formula & space group & method & result \\
\hline
Y2Fe2GaGe2Si & P1, #1 & r2SCAN & volume 17.8 Å³ per atom \\
CaCl2 & Fm-3m, #225 & r2SCAN, without spin-orbit coupling, averaged at 300 K, over all directions & mean hole mass 1.00 mₑ \\
MnAu6Zn & P6/mmm, #191 & r2SCAN & density 15.15 g/cm³; energy above competing phases 147 meV/atom; cohesive energy 3.20 eV/atom; states at Fermi level 0.33 per eV per atom \\
Li2Hg2O2(O2) & P-1, #2 & r2SCAN & density 7.85 g/cm³; cohesive energy 2.83 eV/atom \\